Computed values

[transition-state theory on rev-vdW-DF2//r2SCAN+rVV10] methyl-functionalized amorphous SiO2 (model of SiOCH) with 2.8 Si-CH3/nm² and 1.4 OH/nm², reaction O-H* + SiH2(NEt2)2 → O-SiH2(NEt2)* + HNEt2 (SiH2(NEt2)2 = bis(diethylamino)silane) at a full inhibitor layer of (dimethylamino)trimethylsilane (bound by SiMe3(NMe2) + H* → SiC3H9* + C2H7N; 0.7 per nm²), 1.45 nm² cell, gas at 10 Pa (remark: not checked against measurements; a higher saddle may lie on the way; an unconfirmed saddle; one patch of a glass that a learned potential made; the slab may have a lower form; with estimated vibrations): Arrhenius activation energy of the reaction from the adsorbed state (250 °C) = 1.07 eV, log10 of the rate constant of the reaction from the adsorbed state in s⁻¹ (250 °C) = 1.2, log10 of the reaction probability per collision (250 °C) = -11.9